Simulation summary

SrFe2(SO3)4 [P2/m, #10] was studied in r2SCAN+U, where its Fe 3d orbital occupancy per atom equals 5.6, its VBM-referenced center of mass of the occupied Fe 3d partial DOS equals -6.28 eV, its S 3p orbital occupancy per atom equals 2.1, its VBM-referenced center of mass of the occupied S 3p partial DOS equals -5.13 eV, its O 2p orbital occupancy per atom equals 5.0 and its VBM-referenced center of mass of the occupied O 2p partial DOS equals -3.58 eV.
SrSn2Ge2 [P-3m1, #164] was studied in r²SCAN, where its Ge 4p orbital occupancy per atom equals 3.1 and its occupied Ge 4p band centre relative to E_F equals -3.09 eV.
Within r2SCAN+rVV10, Ba4RhAsBr2 [P2/m, #10] is found to have an As 4p orbital occupancy per atom of 5.0, a VBM-referenced center of mass of the occupied As 4p partial DOS of -0.64 eV, a Br 4p orbital occupancy per atom of 5.8 and a VBM-referenced center of mass of the occupied Br 4p partial DOS of -4.30 eV.
ZrCu4Al8 [I4/mmm] was studied in r²SCAN, where its Zr 4d orbital occupancy per atom equals 3.4, its occupied Zr 4d band centre relative to E_F equals -2.40 eV, its Cu 3d orbital occupancy per atom equals 9.7, its occupied Cu 3d band centre relative to E_F equals -4.65 eV, its Al 3p orbital occupancy per atom equals 2.4 and its occupied Al 3p band centre relative to E_F equals -4.65 eV.
Ba2CuPuO6 [I4/m, #87] was studied in r2SCAN+U, where its Pu 5f orbital occupancy per atom equals 4.8, its VBM-referenced center of mass of the occupied Pu 5f partial DOS equals -2.10 eV, its O 2p orbital occupancy per atom equals 4.9 and its VBM-referenced center of mass of the occupied O 2p partial DOS equals -2.73 eV.
Within r²SCAN, YNi4P2 [R-3m, #166] is found to have an Y 4d orbital occupancy per atom of 2.3, an occupied Y 4d band centre relative to E_F of -3.01 eV, a Ni 3d orbital occupancy per atom of 8.9, an occupied Ni 3d band centre relative to E_F of -2.16 eV, a P 3p orbital occupancy per atom of 3.9 and an occupied P 3p band centre relative to E_F of -5.03 eV.
gallium tribromide [P21/c, #14] was studied in r2SCAN+rVV10, where its Ga 4s orbital occupancy per atom equals 1.0, its VBM-referenced center of mass of the occupied Ga 4s partial DOS equals -6.95 eV, its Ga 4p orbital occupancy per atom equals 1.6, its Br 4p orbital occupancy per atom equals 5.3 and its VBM-referenced center of mass of the occupied Br 4p partial DOS equals -1.51 eV.
Y3PtZn3Ge2 [P-62m, #189] was studied in r²SCAN, where its Y 4d orbital occupancy per atom equals 2.3, its occupied Y 4d band centre relative to E_F equals -2.48 eV, its Pt 5d orbital occupancy per atom equals 9.1, its occupied Pt 5d band centre relative to E_F equals -3.37 eV, its Zn 3d orbital occupancy per atom equals 10 and its occupied Zn 3d band centre relative to E_F equals -7.26 eV.
Ba2ScInSe5 [Cmc21] was studied in r2SCAN+rVV10, where its Ba 5p orbital occupancy per atom equals 6.0, its VBM-referenced center of mass of the occupied Ba 5p partial DOS equals -12.22 eV, its Sc 3d orbital occupancy per atom equals 1.6, its In 5s orbital occupancy per atom equals 1.0, its VBM-referenced center of mass of the occupied In 5s partial DOS equals -6.04 eV and its In 5p orbital occupancy per atom equals 1.7.
C12H16CdN2O8 [C2/m, #12] was studied in r2SCAN+rVV10, where its N 2p orbital occupancy per atom equals 3.7, its VBM-referenced center of mass of the occupied N 2p partial DOS equals -3.91 eV, its H 1s orbital occupancy per atom equals 0.5, its VBM-referenced center of mass of the occupied H 1s partial DOS equals -5.94 eV, its Cd 4d orbital occupancy per atom equals 10 and its VBM-referenced center of mass of the occupied Cd 4d partial DOS equals -5.78 eV.
Within r²SCAN, Y2NbIr4Ga3 [P-4m2] is found to have an Y 4d orbital occupancy per atom of 1.8, an occupied Y 4d band centre relative to E_F of -2.74 eV, a Nb 4d orbital occupancy per atom of 4.1, an occupied Nb 4d band centre relative to E_F of -2.96 eV, an Ir 5d orbital occupancy per atom of 8.0 and an occupied Ir 5d band centre relative to E_F of -2.89 eV.
Within r²SCAN, Ra2CaSeO6 [Fm-3m, #225] is found to have a Se 4p orbital occupancy per atom of 1.4, a VBM-referenced center of mass of the occupied Se 4p partial DOS of -5.71 eV, an O 2p orbital occupancy per atom of 5.2 and a VBM-referenced center of mass of the occupied O 2p partial DOS of -1.91 eV.
KH3P2O6 [P21/c] was studied in r²SCAN, where its K 3p orbital occupancy per atom equals 6.0, its VBM-referenced center of mass of the occupied K 3p partial DOS equals -11.08 eV, its H 1s orbital occupancy per atom equals 0.4, its VBM-referenced center of mass of the occupied H 1s partial DOS equals -7.83 eV, its P 3p orbital occupancy per atom equals 1.5 and its VBM-referenced center of mass of the occupied P 3p partial DOS equals -5.34 eV.
Within r2SCAN+U, Cu2TiV3(PO4)6 [P1] is found to have a Cu 3d orbital occupancy per atom of 9.5, an occupied Cu 3d band centre relative to E_F of -1.57 eV, a Ti 3d orbital occupancy per atom of 1.9, an occupied Ti 3d band centre relative to E_F of -5.91 eV, a V 3d orbital occupancy per atom of 2.9 and an occupied V 3d band centre relative to E_F of -3.91 eV.
Within r2SCAN+rVV10, La6Bi3TeSe2 [C2/m, #12] is found to have a La 5d orbital occupancy per atom of 2.0, a La 4f orbital occupancy per atom of 0.2, an occupied La 4f band centre relative to E_F of -1.93 eV, a Bi 6s orbital occupancy per atom of 1.5, an occupied Bi 6s band centre relative to E_F of -10.80 eV and a Bi 6p orbital occupancy per atom of 3.6.
Pb2GaSbS5 [Cmc21, #36] was studied in r²SCAN, where its Sb 5s orbital occupancy per atom equals 1.9, its VBM-referenced center of mass of the occupied Sb 5s partial DOS equals -7.93 eV, its Sb 5p orbital occupancy per atom equals 2.3, its S 3p orbital occupancy per atom equals 4.6 and its VBM-referenced center of mass of the occupied S 3p partial DOS equals -2.43 eV.
V2Mn3CoGa2 [R3m] was studied in r²SCAN, where its V 3d orbital occupancy per atom equals 3.9, its occupied V 3d band centre relative to E_F equals -2.24 eV, its Mn 3d orbital occupancy per atom equals 5.7, its occupied Mn 3d band centre relative to E_F equals -2.91 eV, its Co 3d orbital occupancy per atom equals 7.8 and its occupied Co 3d band centre relative to E_F equals -2.55 eV.
Li2TlCoO4 [I-42m, #121] was studied in r2SCAN+U, where its Tl 6s orbital occupancy per atom equals 0.8, its VBM-referenced center of mass of the occupied Tl 6s partial DOS equals -5.67 eV, its Tl 6p orbital occupancy per atom equals 0.8, its VBM-referenced center of mass of the occupied Tl 6p partial DOS equals -3.36 eV, its Co 3d orbital occupancy per atom equals 6.8 and its VBM-referenced center of mass of the occupied Co 3d partial DOS equals -4.56 eV.
BaFe2(P2O7)2 [C2/c] was studied in r2SCAN+U, where its O 2p orbital occupancy per atom equals 5.1 and its VBM-referenced center of mass of the occupied O 2p partial DOS equals -2.95 eV.
Within r²SCAN, K4AuBi [C2/c, #15] is found to have a K 3p orbital occupancy per atom of 6.0, a VBM-referenced center of mass of the occupied K 3p partial DOS of -15.02 eV, an Au 5d orbital occupancy per atom of 9.9, a VBM-referenced center of mass of the occupied Au 5d partial DOS of -3.51 eV, a Bi 6s orbital occupancy per atom of 1.8 and a VBM-referenced center of mass of the occupied Bi 6s partial DOS of -9.13 eV.
Within r²SCAN, Y3WAl3Ge2 [P-62m, #189] is found to have a Ge 4s orbital occupancy per atom of 1.3, an occupied Ge 4s band centre relative to E_F of -8.93 eV, a Ge 4p orbital occupancy per atom of 3.1 and an occupied Ge 4p band centre relative to E_F of -2.78 eV.
Ba3Mn2WO9 [P-3m1, #164] was studied in r2SCAN+U, where its Ba 5p orbital occupancy per atom equals 5.9, its occupied Ba 5p band centre relative to E_F equals -11.34 eV, its Mn 3d orbital occupancy per atom equals 5.0, its occupied Mn 3d band centre relative to E_F equals -3.76 eV, its W 5d orbital occupancy per atom equals 3.1 and its occupied W 5d band centre relative to E_F equals -5.38 eV.
Within r²SCAN, Y5InSn2 [I4/mcm, #140] is found to have an Y 4d orbital occupancy per atom of 1.9, an occupied Y 4d band centre relative to E_F of -1.58 eV, an In 5s orbital occupancy per atom of 1.2, an occupied In 5s band centre relative to E_F of -5.56 eV, an In 5p orbital occupancy per atom of 2.8 and an occupied In 5p band centre relative to E_F of -1.40 eV.
C15H19NO2S [P-1, #2] was studied in r2SCAN+rVV10, where its C 2p orbital occupancy per atom equals 2.9, its VBM-referenced center of mass of the occupied C 2p partial DOS equals -5.09 eV, its H 1s orbital occupancy per atom equals 0.7, its VBM-referenced center of mass of the occupied H 1s partial DOS equals -5.85 eV, its O 2p orbital occupancy per atom equals 4.8 and its VBM-referenced center of mass of the occupied O 2p partial DOS equals -4.05 eV.